Computed values

ZrO2 (polar orthorhombic, No. 29) doped with In and Ta on 3.12% and 3.12% of the cation sites respectively, unstressed, disorder represented by a single Zr30InTaO64 quasirandom cell; DFT-r2SCAN (remark: not checked against measurements); Hill-averaged bulk modulus: 200 GPa; shear modulus G (VRH): 105 GPa
polar orthorhombic (Pca21) HfO2 with Pb on 3.12% of the cation sites and compensating vacancies on 1.56% of the O sites, stress-free, one quasi-random Hf31PbO63 cell; r2SCAN+rVV10 (remark: not checked against measurements); Hill-averaged bulk modulus: 213 GPa; shear modulus G (VRH): 114 GPa